According to DFT-HSE06, the Cl_N defect in cubic BN (charge-neutral) (remark: from a small supercell, whose images affect the defect strongly) has an on-site force constant of Cl along the softest direction of 25.8 eV/Å², an intermediate principal on-site spring constant k_mid of chlorine of 30.7 eV/Å² and an on-site spring constant k_max of chlorine in the direction of greatest stiffness of 31.8 eV/Å².